Calculated properties

At the r2SCAN-L level, PdPtNi2Ge2 (P21/m) (SL with (m, n) = (2, 2)) shows a density of states within about 0.4 eV of the Fermi energy of 0.248 states/eV per atom.
At the r2SCAN+D4 level, BaSrCu2Si4 (Amm2) (SL with (m, n) = (1, 1)) shows a density of states within about 0.4 eV of the Fermi energy of 0.359 states/eV per atom.
According to LDA, Cd3S2Se (Cc) (remark: doubtful: it includes the strain energy of another functional's geometry) has a heat of formation of -0.6 eV per atom.
According to PBEsol, SrLaAu4Sn4 (P4mm) (SL with (m, n) = (1, 1)) has a heat of formation of -0.6 eV per atom.